Computed values

compound & case & method & remark & result \\
\hline
amorphous In-Ga oxide (In:Ga = 1:2) & O atom (bonded to 1 In and 2 Ga at 1.81 to 2.20 Å) (the higher in coupling of 2 such), defect-free, quenched sample 6 & r²SCAN with semicore states & such values missed their lab check; a learned potential made the glass & quadrupole coupling C_Q of ¹⁷O 6.53 MHz \\
amorphous In-Ga-Zn-O (In:Ga:Zn = 3:2:1) & O atom (bonded to 2 In and 2 Zn; 3.47 Å from the defect) at interstitial H (charge -1; as H on metal; nearest metals In at 1.8 Å, In at 1.9 Å, Zn at 3.0 Å, In at 3.2 Å and Ga at 3.2 Å) & r²SCAN & such values missed their lab check; a learned potential made the glass; usually not the lowest form at this charge; includes a lasting rearrangement of the glass & quadrupole coupling C_Q of ¹⁷O -3.05 MHz; field-gradient asymmetry η 0.47 \\